Computed values

crystal & case & method & remark & energy change on moving the solute from a substitutional site in bulk Mo to its most stable site on either fracture surface [eV] \\
\hline
Mn solute atom in the [001]-tilt Σ5 (310) symmetric grain boundary of bcc Mo & solute concentration at the boundary of 1 atom/0.78 nm² & r2SCAN & not checked against measurements & -1.23 \\